{"formula": "the aqueous reaction HCl + Al(OH)2(NH2)(H2O) → NH3 + AlCl(OH)2(H2O)", "case": "undissociated molecules at 1 mol/L in pure water, no explicit solvent", "xc": "DLPNO-CCSD(T)/CBS//B3LYP-D4 plus ωB97M-V/SMD solvation", "remark": "checked against only a few measurements", "Gibbs energy of reaction at 25 °C [kJ/mol]": -12.3}
{"formula": "pristine InP (110) facet", "case": "C atom (in CH3; bonded to 3 H, and to In of the surface) of the adsorbed product of the step InMe3 → InMe2* + Me*, coverage 0.68 per nm²", "xc": "r2SCAN ΔSCF on r2SCAN+rVV10 geometries", "remark": "its lab check passed, but had no case like this; the product may have lower forms", "core-level C 1s binding energy (from the vacuum level of the adsorbate-free surface, calibrated to one measured line) [eV]": 287.83}
{"formula": "amorphous oxide with a metal composition of In:Ga:Zn = 1:2:1", "case": "Zn atom (bonded to 5 O; 2.47 Å from the defect) at interstitial H (charge -1; as a hydroxyl; nearest metals Ga at 2.2 Å, Zn at 2.4 Å, Zn at 2.5 Å, Ga at 2.5 Å and Zn at 2.6 Å)", "xc": "r²SCAN", "remark": "such values missed their lab check; a learned potential made the glass; metals trap two of the electrons, and in HSE06 such forms are almost never as stable as charge +1; includes a lasting rearrangement of the glass", "quadrupole coupling C_Q of ⁶⁷Zn [MHz]": 22.2, "field-gradient asymmetry η": 0.58}
{"formula": "Na/Al co-substituted ZnO in the layered hexagonal phase, kept flat, with cation-site fractions of 25% and 25%, respectively", "case": "stress-free, one quasi-random Zn24Na12Al12O48 cell", "xc": "r2SCAN+rVV10", "remark": "not checked against measurements", "lattice constant a [Å]": 3.483, "lattice constant c [Å]": 4.280}
{"formula": "GaN", "case": "(V_Ga + Mn_Ga) complex, charge -3, spin 2, about Cs symmetry, nucleus: Ga with 4 N at 1.87 to 1.97 Å, 3.14 Å from the atom with the most spin, mean of 2 alike", "xc": "r2SCAN on HSE06 geometries", "remark": "may be spin-contaminated; the isotropic part lacks core polarization; in a test radical the isotropic part was over 25% off the all-electron value", "isotropic ⁶⁹Ga hyperfine coupling a [MHz]": 45.1, "axial ⁶⁹Ga hyperfine coupling b (A∥ = a + 2b) [MHz]": 1.88}
{"formula": "N2O adsorbed on bare GaAs(110)", "case": "coverage 0.74 per nm², reacted: split into N2 (unbound) and O (on Ga), 1 N-O bond opened", "xc": "rev-vdW-DF2//r2SCAN+rVV10", "remark": "the same calculation in r2SCAN+rVV10 missed its lab check; other products may be lower", "reactive adsorption energy from the gas (negative if exothermic) [eV]": -2.42}
{"formula": "first intermediate in the aqueous cleavage of the Si-O bond of SiF3-OZr(OH)3 (a cluster model of a silicate of Zr) by HF2⁻", "case": "3 further explicit waters, etchant at 1 mol/L, associative path; at this point: adduct", "xc": "ωB97M-V/SMD//B3LYP-D4", "Si-O Wiberg bond order (bond to the leaving group)": 0.76, "intrinsic atomic orbital charge on the central Si [e]": 2.03, "intrinsic atomic orbital charge on the leaving O [e]": -0.94}
{"formula": "aqueous cleavage of the Si-N bond of Si(NHSiH3)2F-NHSiH3 (a cluster model of silicon nitride) by acetic acid", "case": "3 further explicit waters, etchant at 1 mol/L, associative path", "xc": "ωB97M-V/SMD//B3LYP-D4", "remark": "this method missed its lab check; ωB97M-V's Si-N barriers are far below those from measured etch rates", "Gibbs energy barrier at 25 °C (largest rise from the reactants or any minimum reached first) [kJ/mol]": 54.3, "log10 of the Eyring rate per bond in s⁻¹ (25 °C, 1 mol/L of etchant)": 3.3, "log10 of the second-order Eyring rate constant per bond in L mol⁻¹ s⁻¹ (25 °C, dilute limit)": 3.3}
{"formula": "polar Pca2₁ HfO2 containing Be on 3.12% of cation sites together with compensating O-site vacancies on 1.56% of O sites", "case": "clamped to the polar phase's (111) plane at -2% biaxial strain, in its own lowest orientation, one quasi-random Hf31BeO63 cell", "xc": "HSE06 on r2SCAN+rVV10 geometries", "remark": "not checked against measurements", "highest filled level relative to the polar Pca21 film's (aligned at the anions) [eV]": 0.00, "lowest empty level relative to the polar Pca21 film's (aligned at the anions) [eV]": 0.00}
{"formula": "single Pb adatom on unpassivated Ti-terminated TiN(111)", "xc": "transition-state theory on RPBE with rev-vdW-DF2's prefactor", "remark": "the same calculation in r2SCAN+rVV10 missed its lab check on barriers; the program warned about an electronic state; the slab's magnetism may be an artefact; only a scale, as the barrier is under 3 kT", "rate per path of hopping in the easiest direction (25 °C) [s⁻¹]": 8.3e+10, "rate per path of hopping in the easiest direction (100 °C) [s⁻¹]": 1.4e+11, "rate per path of hopping in the easiest direction (250 °C) [s⁻¹]": 2.4e+11, "rate per path of hopping in the easiest direction (400 °C) [s⁻¹]": 3.3e+11}
{"formula": "amorphous In-Zn-O with In:Zn = 1:2", "case": "O atom (bonded to 1 In and 3 Zn; 2.77 Å from the defect) at interstitial H (charge -1; as H on metal; nearest metals Zn at 1.7 Å, Zn at 1.7 Å, Zn at 2.6 Å, Zn at 2.7 Å and Zn at 2.9 Å)", "xc": "LAK on r2SCAN geometries", "remark": "such values missed their lab check; a learned potential made the glass; usually not the lowest form at this charge; includes a lasting rearrangement of the glass", "quadrupole coupling C_Q of ¹⁷O [MHz]": 2.38}
{"formula": "P-doped γ-InSe (space group R3m), 6.25% P on the Se sublattice, 1.1×10²¹ cm⁻³", "case": "bulk layered crystal, periodic array of neutral dopants, site beside 3 In (in its layer's lower half, along z), at the undoped r2SCAN+rVV10 lattice, site symmetry 3m, no spin-orbit coupling", "xc": "TASK on r2SCAN+rVV10 geometries", "remark": "the same calculation in HSE06 missed its lab check; another form is close in energy, and other methods may prefer it", "calculated change in the band gap (undoped host with as many holes in jellium) [eV]": 0.036, "rise of the absorption edge (undoped host with as many holes in jellium) [eV]": 0.928, "optical effective mass (undoped host with as many holes in jellium) [m_e]": 0.699, "unscreened plasma energy (undoped host with as many holes in jellium) [eV]": 1.45}
{"formula": "the reaction Rh(cyclo[CCH2CH2CHCHCH2CH2CH])* → Rh* + cyclo[CCH2CH2CHCHCH2CH2CH]* on Rh(211) precovered with 15.0 O per nm²", "case": "1.07 nm² cell", "xc": "harmonic transition-state theory on rev-vdW-DF2", "remark": "this method missed its lab check on clean surfaces' barriers; the surface itself rearranges; the layer rearranges into a higher form than its reference, and a lower one may exist; the search may have missed a lower arrangement of the layer; a lower path may have been missed; only an estimate, as no saddle converged", "log10 of the backward rate constant in s⁻¹ (300 °C, per site at unit coverages)": 4.0}
{"formula": "IrSi", "sg": "Pnma", "case": "Sb migration by the vacancy mechanism, on Si's site, paired with a vacancy of Si, axes b < a < c", "xc": "r²SCAN", "Bader charge of Sb (in the lowest state) [e]": 0.73, "magnetic moment of Sb (in the lowest state) [μB]": 0, "relaxation volume (in the lowest state) [Å³]": 3.9, "shortest Sb-Ir distance (in the lowest state) [Å]": 2.55, "shortest Sb-Si distance (in the lowest state) [Å]": 2.75}
{"formula": "amorphous oxide with a metal composition of In:Ga:Zn = 1:3:6", "case": "O atom (bonded to 4 Zn; 2.61 Å from the defect) at an O vacancy holding two H (charge 0; as two H on metals; the missing O was bonded to 4 Zn; nearest metals Zn at 1.8 Å, Zn at 2.1 Å, Zn at 2.4 Å, Zn at 2.8 Å and Ga at 3.4 Å)", "xc": "r²SCAN", "remark": "not checked against measurements; a learned potential made the glass; with the core hole its sign may differ", "initial-state O 1s binding-energy shift (relative to its element's mean in the defect-free film) [eV]": -0.48, "initial-state O 1s binding-energy shift (relative to the same atom without the defect) [eV]": -0.26}
{"formula": "CoSi", "sg": "P213", "case": "bound H–vacancy pair, with the vacancy on the Co site,", "xc": "PBEsol on rescaled r2SCAN geometries", "remark": "not checked against measurements", "log10 of the vacancies per host atom needed to trap half of the H (100 °C)": -4.4, "log10 of the vacancies per host atom needed to trap half of the H (400 °C)": -2.8, "log10 of the vacancies per host atom needed to trap half of the H (800 °C)": -2.1}